{"compound": "hexagonal NbSe2(0001) grown on tetragonal Ti5Si4(100)", "method": "r2SCAN+rVV10", "work of separation [J m⁻²]": 1.96, "minimum distance across the interface d_min [Å]": 2.34, "work function difference (NbSe2 minus Ti5Si4) [eV]": 1.85}
{"compound": "I41/amd Mo2N(001) on R-3m Ba3Nb2O8(0001)", "method": "r2SCAN+rVV10", "remark": "this method failed a lab check: work of separation", "work of separation [J m⁻²]": 0.863}
{"compound": "P63/mmc Ru(0001) on P63/mmc Os(0001), fit 4", "method": "r2SCAN+rVV10", "work of separation [J m⁻²]": 5.44, "minimum distance across the interface d_min [Å]": 2.50, "work function difference (Ru minus Os) [eV]": -0.369}
{"compound": "monoclinic Ga2O3(100) grown on cubic CsPbBr3(100)", "method": "r2SCAN+rVV10", "work of separation [J m⁻²]": 0.464, "minimum distance across the interface d_min [Å]": 2.91, "interface dipole (ID) [eV]": 0.338}
{"compound": "TiAl(101)–Al-terminated LiAlO2(101) interface", "method": "r2SCAN+rVV10", "remark": "this method failed a lab check: a work of adhesion's change between two substrates", "work of separation [J m⁻²]": 2.01, "work of adhesion Wad (at most 2γ_metal) [J m⁻²]": 2.01, "contact angle [degrees]": 91.2}
{"compound": "tetragonal TiAlN2(001) [rock salt (100)] grown on cubic LiF(100), fit 2", "method": "r2SCAN+rVV10", "remark": "this method failed a lab check: work of separation", "work of separation [J m⁻²]": 0.391}
{"compound": "orthorhombic MgGeN2(010) grown on orthorhombic Bi2MoO6(100)", "method": "r2SCAN+rVV10", "work of separation [J m⁻²]": 1.98, "minimum distance across the interface d_min [Å]": 1.82, "interface dipole (ID) [eV]": -1.01}
{"compound": "P63mc MgTe(11-20) on Pnma Sr2Ge(001)", "method": "r2SCAN+rVV10", "work of separation [J m⁻²]": 0.836, "minimum distance across the interface d_min [Å]": 2.56, "interface dipole (ID) [eV]": 0.986}
{"compound": "cubic Pb(110) grown on cubic AlSb(110)", "method": "r2SCAN+rVV10", "remark": "this method failed a lab check: work of separation", "work of separation [J m⁻²]": 0.616}
{"compound": "monoclinic MgWO4(010) grown on monoclinic NiWO4(010)", "method": "r2SCAN+rVV10", "work of separation [J m⁻²]": 1.39, "minimum distance across the interface d_min [Å]": 2.21, "interface dipole (ID) [eV]": -0.453}
{"compound": "orthorhombic Ag3AsS4(110) grown on monoclinic TiS3(001)", "method": "r2SCAN+rVV10", "work of separation [J m⁻²]": 0.291, "minimum distance across the interface d_min [Å]": 3.00, "interface dipole (ID) [eV]": 0.284}
{"compound": "F-43m ZnSe(110) on Pnma SrGd2O4(001)", "method": "r2SCAN+rVV10", "work of separation [J m⁻²]": 0.681, "minimum distance across the interface d_min [Å]": 1.92, "interface dipole (ID) [eV]": 0.994}
{"compound": "cubic Cu(100) grown on cubic YZn(100), fit 3", "method": "r2SCAN+rVV10", "work of separation [J m⁻²]": 3.43, "minimum distance across the interface d_min [Å]": 2.42, "work function difference (Cu minus YZn) [eV]": 0.288}
{"compound": "cubic LiI(110) grown on monoclinic BaBiO3(10-1)", "method": "r2SCAN+rVV10", "work of separation [J m⁻²]": 0.734, "minimum distance across the interface d_min [Å]": 1.82, "interface dipole (ID) [eV]": 0.316}
{"compound": "cubic CaS(100) grown on rhombohedral RbYS2(0001)", "method": "r2SCAN+rVV10", "work of separation [J m⁻²]": 0.154, "minimum distance across the interface d_min [Å]": 3.55, "interface dipole (ID) [eV]": 0.238}
{"compound": "cubic Fe(100) grown on orthorhombic LaYO3(100)", "method": "r2SCAN+rVV10", "remark": "this method failed a lab check: work of separation", "work of separation [J m⁻²]": 1.50}